First-principles data

Mn24Co5 in #5
functional: r2SCAN
magnetic moment: 0.00 μB per atom

Y6VO12 in R-3
functional: r2SCAN
magnetic moment: 0.05 μB per atom

CaRh3Sn2 in #191
functional: r2SCAN
magnetic moment: 0.00 μB per atom

AlSiS in #63
functional: r2SCAN
magnetic moment: 0.00 μB per atom

CuAlSnSe4 in #82
functional: r2SCAN
magnetic moment: 0.00 μB per atom

orthorhombic LaInO3
functional: r2SCAN
magnetic moment: 0.00 μB per atom

Cs3Ca2Cl7 in #139
functional: r2SCAN
magnetic moment: 0.00 μB per atom

ZrFe4Al8 in #139
functional: r2SCAN
magnetic moment: 0.49 μB per atom

Mn2V3O8 in #12
functional: r2SCAN
magnetic moment: 0.00 μB per atom

CrRh6Zn5 in #65
functional: r2SCAN
magnetic moment: 0.20 μB per atom

Mn2AsO2(PO4) in Pnma
functional: r2SCAN+U
magnetic moment: 0.00 μB per atom

NiB4 in #166
functional: r2SCAN
magnetic moment: 0.00 μB per atom

half-Heusler NbRuSb in #216
functional: r2SCAN
magnetic moment: 0.00 μB per atom

ZrNb7 in R-3m
functional: r2SCAN
magnetic moment: 0.00 μB per atom

RbCu4Se3 in #123
functional: r2SCAN
magnetic moment: 0.00 μB per atom

B2 IrAl
functional: r2SCAN
magnetic moment: 0.00 μB per atom